- interstitial H in amorphous In-Sn-Zn-O with an In:Sn:Zn atomic ratio of 4:1:1, sample #4 (150 atoms), Fermi level at the CBM, relative to ½H₂: HISS (remark: a learned potential made the glass; the activation energy is too high, to judge by measurements on In-Ga-Zn oxides) lowest formation energy plus long-range migration barrier (charge +1) 0.12 eV
- interstitial H in amorphous In-Ga-Zn-O with an In:Ga:Zn atomic ratio of 10:1:1, sample #2 (177 atoms), Fermi level at the CBM, relative to ½H₂: HISS (remark: a learned potential made the glass; the activation energy is too high, to judge by measurements) lowest formation energy plus long-range migration barrier (charge +1) 0.14 eV
- interstitial H in amorphous In-W oxide (In:W = 14:1), 156-atom sample no. 4, Fermi level at the conduction band minimum, against ½H2: HISS (remark: a learned potential made the glass; the activation energy is too high, to judge by measurements on In-Ga-Zn oxides) lowest formation energy plus long-range migration barrier (charge +1) 0.00 eV